Computed values

| Compound | Theory | Shortest distance across [Å] | Interface dipole [eV] |
|---|---|---|---|
| CrO2(110) on top of InN(11-20) | r2SCAN+rVV10 | 2.20 | 0.93 |
| ScNi2(110) on top of CdSnAs2(110) | r2SCAN+rVV10 | 2.29 | -0.45 |
| CoSi2(111) on top of SnSe(111) [Cmcm] | r2SCAN+rVV10 | 2.34 | 0.73 |
| AuSn(10-11) on top of ZnAl2S4(110) | r2SCAN+rVV10 | 2.43 | -0.43 |
| Fm-3m Al(111) on P21/m PbTi3O7(001) | r2SCAN+rVV10 | 1.73 | 0.50 |
| Pnnm Ti2Se(100) on Fd-3m La2Hf2O7(110) | r2SCAN+rVV10 | 1.84 | 1.00 |
| CuSe2(001) on top of InVO4(011) | r2SCAN+rVV10 | 1.97 | -0.59 |
| cubic TaN(100) on top of YScO3(100) | r2SCAN+rVV10 | 2.04 | 0.20 |